Calculated properties

| Formula | Space group | Case | Theory | Volume per atom [Å3/atom] |
|---|---|---|---|---|
| monoclinic Hf4TeSe3 | No. 5 | (010) biaxial strain, ε = +0.8% | PET-OMAD-S (machine-learned potential) | 20.1 |
| Rh2CoCuAl4 | R-3m | - | DFT (PBEsol) | 12.7 |